Simulation summary

* VSe$_2$ in P$\bar{3}$m1, No. 164, ferromagnetic (0001) planes stacked antiferromagnetically: AM05+SOC (remark: doubtful: it includes the strain energy of another functional's geometry) energy relative to the ferromagnetically initialized configuration -1.02 meV per V atom
* CrNi in Pm$\bar{3}$m, No. 221: LDA net magnetic moment μ 0.00 Bohr magnetons per atom
* CaIn$_2$ in R$\bar{3}$m, No. 166: r2SCAN V/N 29.6 Å3/atom
* Pt$_3$AgCd$_2$ in P4/mmm, No. 123: MS2 average DOS within approximately ±0.2 eV of the Fermi level 0.333 states/eV per atom